First-principles data

## ordered Zr0.4Ti0.6C [R-3m], neutral vacancy on the titanium sublattice (site 2 of 2), vs. pure elements, 40 atoms/cell
MACE-MPA-0 (machine-learned potential) results
formation enthalpy: 7.94 eV

## SnGeSi10 [P3m1]
HSE06 hybrid DFT results
calculated width of the largest electronic gap close to EF: 0.471 eV
calculated energy of the lowest unoccupied state relative to the highest occupied state: 0.471 eV

## ZrSe2Br2 [P-1]
DFT-LDA results
remark: doubtful
conduction-band effective mass: 1.88 m_e

## BiPt2Y2 [P4/mbm], (100) facet, thickness t = 3.9 Å
HSE06 hybrid DFT results
remark: doubtful
work function φ: 4.28 eV

## ordered ZrSe0.5Te1.5 [Pm], ultrathin sheet, number of layers: 2
r2SCAN meta-GGA results
work function φ: 5.00 eV

## CuNbTe2 [P21/m], (010) facet, thickness t = 5.7 Å
r2SCAN meta-GGA results
ionization potential (IP): 4.66 eV

## CsAgSiAs2 [C2/m], neutral Ag vacancy, 30-atom cell
SCAN results
remark: doubtful
net spin magnetization integrated over the cell: 0.913 μ_B

## Co2Ni3Al5 [P4/mmm], neutral Co vacancy, 40-atom cell
DFT (PBEsol) results
average nearest-neighbor outward relaxation at the defect site: -0.058 Å
maximum host-atom displacement: 0.062 Å

## FrICl2 [R-3m], (11-20) surface, 9.5 Å film
HSE06 hybrid DFT results
avg. NN distance rNN: 2.828 Å
film thickness t from the outermost nuclear positions: 6.823 Å
minimum interatomic distance: 2.541 Å

## Zr5Sb3Se [P63/mcm], phosphorus replacing antimony, 1 out of 12
r2SCAN meta-GGA results
electronic DOS in a window of about ±0.4 eV centered on the Fermi energy: 0.558 states/eV per atom

## Pd7V5 [C2/m]
DFT (PBEsol) results
remark: without LO-TO splitting
maximum zone-center phonon frequency (no LO-TO splitting): 261 cm^-1

## CdCu4Yb [F-43m], neutral cadmium-on-ytterbium antisite, 24-atom simulation cell
r2SCAN meta-GGA results
average nearest-neighbor outward relaxation at the defect site: -0.032 Å
maximum host-atom displacement: 0.051 Å